Task: estimate the EAM (force field) result for Fe2Co2Ni3Pd3 in Pc (2 + 2 superlattice).
Answer: Voigt–Reuss–Hill shear modulus 46.67 GPa, Hill-averaged Young's modulus 127.2 GPa, Voigt-Reuss-Hill Poisson ratio ν_VRH 0.362, polycrystalline longitudinal elastic wave velocity vl 4.729 km/s, polycrystalline shear wave velocity 2.197 km/s and Debye temperature ΘD from the average sound velocity 317.9 K

Q: What does PET-OMat-S (machine-learned potential) give for Cu3C in R-3c?
A: The Voigt–Reuss–Hill shear modulus is 21.52 GPa, the Hill-averaged Young's modulus is 58.86 GPa, the c11 is 87.11 GPa, the c12 is 52.75 GPa, the c13 is 75.53 GPa and the c33 is 128.7 GPa.

Q: What does PBEsol give for monoclinic CuAuCs2TeSe in C2/m (superlattice with a 2 + 2 repeat)?
A: The Voigt–Reuss–Hill shear modulus is 5.23 GPa, the Hill-averaged Young's modulus is 13.96 GPa, the Voigt-Reuss-Hill Poisson ratio ν_VRH is 0.335, the polycrystalline longitudinal elastic wave velocity vl is 2.019 km/s, the polycrystalline shear wave velocity is 1.006 km/s and the Debye temperature ΘD from the average sound velocity is 98.88 K.

Q: What does PET-MAD-S 1.6 (machine-learned potential) give for tetragonal Zr2CN in P4/mmm (superlattice with a 1 + 1 repeat)?
A: The Voigt–Reuss–Hill shear modulus is 158.6 GPa, the Hill-averaged Young's modulus is 380.9 GPa, the Voigt-Reuss-Hill Poisson ratio ν_VRH is 0.201, the polycrystalline longitudinal elastic wave velocity vl is 7.854 km/s, the polycrystalline shear wave velocity is 4.806 km/s and the Debye temperature ΘD from the average sound velocity is 678.9 K.

Task: estimate the PBEsol result for tetragonal Na2SrCaSb2 (sodium strontium calcium antimonide) in P-4m2 (superlattice with a 1 + 1 repeat).
Answer: Voigt–Reuss–Hill shear modulus 15.30 GPa, Hill-averaged Young's modulus 38.80 GPa, Voigt-Reuss-Hill Poisson ratio ν_VRH 0.268, polycrystalline longitudinal elastic wave velocity vl 3.783 km/s, polycrystalline shear wave velocity 2.129 km/s and Debye temperature ΘD from the average sound velocity 217.2 K

Q: What does PET-OMat-S (machine-learned potential) give for Ti2Ta2NbWCo2 in P-4m2 (1 + 1 superlattice)?
A: The Voigt–Reuss–Hill shear modulus is 67.39 GPa, the Hill-averaged Young's modulus is 180.0 GPa, the Voigt-Reuss-Hill Poisson ratio ν_VRH is 0.335, the polycrystalline longitudinal elastic wave velocity vl is 4.865 km/s, the polycrystalline shear wave velocity is 2.422 km/s and the Debye temperature ΘD from the average sound velocity is 325.2 K.

Task: estimate the MACE-MPA-0 (machine-learned potential) result for monoclinic CuNiZn2Ge (copper nickel zinc germanide) in P2/m (superlattice with a 1 + 1 repeat).
Answer: Voigt–Reuss–Hill shear modulus 42.17 GPa, Hill-averaged Young's modulus 111.4 GPa, Voigt-Reuss-Hill Poisson ratio ν_VRH 0.320, polycrystalline longitudinal elastic wave velocity vl 4.630 km/s, polycrystalline shear wave velocity 2.381 km/s and Debye temperature ΘD from the average sound velocity 325.3 K

Q: What does MACE-MPA-0 (machine-learned potential) give for trigonal Mg2Ag3In intermetallic in P-3m1?
A: The Voigt–Reuss–Hill shear modulus is 17.84 GPa, the Hill-averaged Young's modulus is 48.71 GPa, the c11 is 101.5 GPa, the c12 is 45.14 GPa, the c13 is 35.14 GPa and the c33 is 109.2 GPa.

Q: What does PET-MAD-S 1.6 (machine-learned potential) give for tetragonal BSiGeAs in P-4 (superlattice with a 2 + 2 repeat)?
A: The Voigt–Reuss–Hill shear modulus is 68.28 GPa, the Hill-averaged Young's modulus is 166.4 GPa, the Voigt-Reuss-Hill Poisson ratio ν_VRH is 0.219, the calculated Vickers hardness (empirical relation) is 10.31 GPa, the polycrystalline longitudinal elastic wave velocity vl is 6.459 km/s and the polycrystalline shear wave velocity is 3.876 km/s.

Task: estimate the PET-OMat-S (machine-learned potential) result for monoclinic LaScZr2P4 (lanthanum scandium zirconium phosphide) in P2/m (superlattice with a 1 + 1 repeat).
Answer: Voigt–Reuss–Hill shear modulus 58.56 GPa, Hill-averaged Young's modulus 147.4 GPa, Voigt-Reuss-Hill Poisson ratio ν_VRH 0.259, polycrystalline longitudinal elastic wave velocity vl 6.032 km/s, polycrystalline shear wave velocity 3.441 km/s and Debye temperature ΘD from the average sound velocity 415.5 K

Q: What does r2SCAN give for wurtzite mercury telluride?
A: The Voigt–Reuss–Hill shear modulus is 13.32 GPa, the Hill-averaged Young's modulus is 35.94 GPa, the c11 is 58.37 GPa, the c12 is 33.72 GPa, the c13 is 25.29 GPa and the c33 is 70.92 GPa.
Experimentally, HgTe (F-43m) has a shear modulus of 14.6 GPa (290 K, Hill average from single-crystal stiffnesses) and a Young's modulus of 39.4 GPa (290 K, Hill average from single-crystal stiffnesses).

Task: estimate the PBEsol result for tetragonal ordered Fe3Si0.5Ge0.5 in P-4m2 (superlattice with a 2 + 2 repeat).
Answer: Voigt–Reuss–Hill shear modulus 90.94 GPa, Hill-averaged Young's modulus 234.0 GPa, Voigt-Reuss-Hill Poisson ratio ν_VRH 0.286, polycrystalline longitudinal elastic wave velocity vl 6.163 km/s, polycrystalline shear wave velocity 3.371 km/s and Debye temperature ΘD from the average sound velocity 498.7 K

Q: What does PET-MAD-S 1.6 (machine-learned potential) give for orthorhombic IrIn2Sn2 intermetallic in Aea2 (superlattice with a 1 + 1 repeat)?
A: The Voigt–Reuss–Hill shear modulus is 38.82 GPa, the Hill-averaged Young's modulus is 99.97 GPa, the ω_max(Γ) of the simulation cell is 192.4 cm^-1, the Voigt-Reuss-Hill Poisson ratio ν_VRH is 0.287, the polycrystalline longitudinal elastic wave velocity vl is 3.793 km/s and the polycrystalline shear wave velocity is 2.071 km/s.

Task: estimate the PET-OMAD-S (machine-learned potential) result for cubic IrPb2 intermetallic in Fm-3m.
Answer: Voigt–Reuss–Hill shear modulus 19.89 GPa, Hill-averaged Young's modulus 55.73 GPa, c11 139.3 GPa, c12 70.66 GPa, c44 13.59 GPa and ω_max(Γ) of the simulation cell 104.1 cm^-1

Task: estimate the PET-OMat-S (machine-learned potential) result for Cr2Co2SiGe in P-6m2 (1 + 1 superlattice).
Answer: Voigt–Reuss–Hill shear modulus 72.33 GPa, Hill-averaged Young's modulus 192.9 GPa, ω_max(Γ) of the simulation cell 364.7 cm^-1, Voigt-Reuss-Hill Poisson ratio ν_VRH 0.333, polycrystalline longitudinal elastic wave velocity vl 6.187 km/s and polycrystalline shear wave velocity 3.095 km/s

Task: estimate the EAM (force field) result for orthorhombic WFe3 intermetallic in Cmcm.
Answer: Voigt–Reuss–Hill shear modulus 96.05 GPa, Hill-averaged Young's modulus 252.3 GPa, ω_max(Γ) of the simulation cell 307.8 cm^-1, Voigt-Reuss-Hill Poisson ratio ν_VRH 0.314, polycrystalline longitudinal elastic wave velocity vl 5.498 km/s and polycrystalline shear wave velocity 2.865 km/s

Task: estimate the MACE-MPA-0 (machine-learned potential) result for tetragonal Hf2Ta2WRu intermetallic in P4/mmm (superlattice with a 1 + 1 repeat).
Answer: Voigt–Reuss–Hill shear modulus 61.34 GPa, Hill-averaged Young's modulus 166.8 GPa, c11 327.1 GPa, c12 138.1 GPa, c13 140.4 GPa and c33 292.2 GPa

Q: What does SevenNet-0 (machine-learned potential) give for orthorhombic FeMnWMoV4 in Pmm2 (superlattice with a 1 + 1 repeat)?
A: The Voigt–Reuss–Hill shear modulus is 19.16 GPa, the Hill-averaged Young's modulus is 55.77 GPa, the ω_max(Γ) of the simulation cell is 240.4 cm^-1, the Voigt-Reuss-Hill Poisson ratio ν_VRH is 0.455, the polycrystalline longitudinal elastic wave velocity vl is 5.008 km/s and the polycrystalline shear wave velocity is 1.434 km/s.

Q: What does SevenNet-0 (machine-learned potential) give for tetragonal Ti4CO2N in P4/mmm (superlattice with a 1 + 1 repeat)?
A: The Voigt–Reuss–Hill shear modulus is 66.88 GPa, the Hill-averaged Young's modulus is 181.8 GPa, the c11 is 278.0 GPa, the c12 is 216.4 GPa, the c13 is 127.5 GPa and the c33 is 445.7 GPa.

Task: estimate the PET-OMat-S (machine-learned potential) result for triclinic Sn2Ca4SrBa3Si2 in P1 (superlattice with a 2 + 2 repeat).
Answer: Voigt–Reuss–Hill shear modulus 18.60 GPa, Hill-averaged Young's modulus 45.89 GPa, Voigt-Reuss-Hill Poisson ratio ν_VRH 0.234, polycrystalline longitudinal elastic wave velocity vl 3.769 km/s, polycrystalline shear wave velocity 2.223 km/s and Debye temperature ΘD from the average sound velocity 224.1 K

Q: What does MACE-MPA-0 (machine-learned potential) give for cubic LiTaFeSn intermetallic in F-43m?
A: The Voigt–Reuss–Hill shear modulus is 90.79 GPa, the Hill-averaged Young's modulus is 234.4 GPa, the c11 is 305.6 GPa, the c12 is 127.3 GPa, the c44 is 91.90 GPa and the ω_max(Γ) of the simulation cell is 451.1 cm^-1.

Q: What does SevenNet-0 (machine-learned potential) give for orthorhombic NiPtGe4 (nickel platinum germanide) in P21212 (superlattice with a 2 + 2 repeat) (remark: doubtful: it relaxed to a cell whose proportions differ from the given one's by over 8%)?
A: The Voigt–Reuss–Hill shear modulus is 17.79 GPa, the Hill-averaged Young's modulus is 50.39 GPa, the Voigt-Reuss-Hill Poisson ratio ν_VRH is 0.416, the polycrystalline longitudinal elastic wave velocity vl is 3.776 km/s, the polycrystalline shear wave velocity is 1.432 km/s and the Debye temperature ΘD from the average sound velocity is 186.8 K.

Q: What does MACE-MPA-0 (machine-learned potential) give for tetragonal ZrNbVMn intermetallic in P4/mmm (superlattice with a 1 + 1 repeat)?
A: The Voigt–Reuss–Hill shear modulus is 31.37 GPa, the Hill-averaged Young's modulus is 88.04 GPa, the c11 is 191.0 GPa, the c12 is 153.9 GPa, the c13 is 127.5 GPa and the c33 is 175.0 GPa.

Q: What does SevenNet-0 (machine-learned potential) give for rhombohedral CdAgCuAuSc4 in R-3m (superlattice with a 2 + 2 repeat)?
A: The Voigt–Reuss–Hill shear modulus is 10.94 GPa, the Hill-averaged Young's modulus is 31.41 GPa, the c11 is 100.1 GPa, the c12 is 77.44 GPa, the c13 is 65.30 GPa and the c33 is 108.6 GPa.

Task: estimate the MACE-MPA-0 (machine-learned potential) result for tetragonal Cu2PdAuSn2 intermetallic in I4mm (superlattice with a 1 + 1 repeat).
Answer: Voigt–Reuss–Hill shear modulus 23.94 GPa, Hill-averaged Young's modulus 65.92 GPa, ω_max(Γ) of the simulation cell 175.5 cm^-1, Voigt-Reuss-Hill Poisson ratio ν_VRH 0.377, polycrystalline longitudinal elastic wave velocity vl 3.441 km/s and polycrystalline shear wave velocity 1.530 km/s

Q: What does PBEsol+D3(BJ) give for CuAu-ordered copper indium sulfide?
A: The Voigt–Reuss–Hill shear modulus is 25.29 GPa, the Hill-averaged Young's modulus is 68.88 GPa, the c11 is 129.9 GPa, the c12 is 48.43 GPa, the c13 is 71.95 GPa and the c33 is 102.2 GPa.

Task: estimate the r2SCAN result for wurtzite indium arsenide in P63mc.
Answer: Voigt–Reuss–Hill shear modulus 28.43 GPa, Hill-averaged Young's modulus 73.25 GPa, c11 99.11 GPa, c12 41.96 GPa, c13 30.22 GPa and c33 115.7 GPa
As measured, InAs (F-43m) has a shear modulus of 30.5 GPa (isotropic average) and a Young's modulus of 74 GPa.

Task: estimate the MACE-MPA-0 (machine-learned potential) result for orthorhombic Sr2Ca2NiCo3 intermetallic in Pmm2 (superlattice with a 1 + 1 repeat).
Answer: Voigt–Reuss–Hill shear modulus 20.64 GPa, Hill-averaged Young's modulus 51.93 GPa, ω_max(Γ) of the simulation cell 239.3 cm^-1, Voigt-Reuss-Hill Poisson ratio ν_VRH 0.258, polycrystalline longitudinal elastic wave velocity vl 3.912 km/s and polycrystalline shear wave velocity 2.234 km/s

Q: What does HSE06 give for trigonal ordered CdSe0.5S0.5 in P3m1 (superlattice with a 1 + 1 repeat)?
A: The Voigt–Reuss–Hill shear modulus is 17.09 GPa, the Hill-averaged Young's modulus is 46.43 GPa, the Voigt-Reuss-Hill Poisson ratio ν_VRH is 0.359, the polycrystalline longitudinal elastic wave velocity vl is 3.892 km/s, the polycrystalline shear wave velocity is 1.827 km/s and the Debye temperature ΘD from the average sound velocity is 203.5 K.

Q: What does MACE-MPA-0 (machine-learned potential) give for tetragonal Ba4SbBiO in I4mm?
A: The Voigt–Reuss–Hill shear modulus is 15.72 GPa, the Hill-averaged Young's modulus is 39.46 GPa, the c11 is 51.54 GPa, the c12 is 19.23 GPa, the c13 is 13.42 GPa and the c33 is 47.47 GPa.

Task: estimate the MACE-MPA-0 (machine-learned potential) result for Pt2Pd2Fe3Co3 in Pmn21 (2 + 2 superlattice).
Answer: Voigt–Reuss–Hill shear modulus 60.51 GPa, Hill-averaged Young's modulus 162.6 GPa, Voigt-Reuss-Hill Poisson ratio ν_VRH 0.343, polycrystalline longitudinal elastic wave velocity vl 4.649 km/s, polycrystalline shear wave velocity 2.271 km/s and Debye temperature ΘD from the average sound velocity 319.7 K

Task: estimate the PET-OMat-S (machine-learned potential) result for tetragonal ordered Ta0.5Nb0.5Co3 in P4/mmm (superlattice with a 1 + 1 repeat).
Answer: Voigt–Reuss–Hill shear modulus 114.1 GPa, Hill-averaged Young's modulus 290.4 GPa, Voigt-Reuss-Hill Poisson ratio ν_VRH 0.272, polycrystalline longitudinal elastic wave velocity vl 5.809 km/s, polycrystalline shear wave velocity 3.250 km/s and Debye temperature ΘD from the average sound velocity 469.7 K